Calculated properties

At the r2SCAN level, Ca2CrO4 (I4/mmm, tetragonal) (sheared by +3% between the [110] and [001] axes) shows a magnetic moment of 0.29 μB per atom.